DFT results

InGaZnO4 quenched into the amorphous state at 270 K ps⁻¹, In atom (with a share of the trapped electrons; neighbours O at 2.07, 2.30 and 2.56 Å; H at 2.07 Å; nearest metal In at 2.84 Å; 1.93 Å from the defect) at an O vacancy holding one H (charge -1; as H on metal; the missing O was bonded to 2 In and 1 Zn; nearest metals In at 1.9 Å, In at 2.0 Å, In at 2.6 Å, Ga at 3.2 Å and Ga at 3.3 Å)
functional: LAK on r2SCAN geometries
remark: such values missed their lab check, which had only other elements; a learned potential made the glass; metals trap two of the electrons, and in HSE06 such forms are almost never as stable as charge +1; includes a lasting rearrangement of the glass
quadrupole coupling C_Q of ¹¹⁵In: -487 MHz
field-gradient asymmetry η: 0.16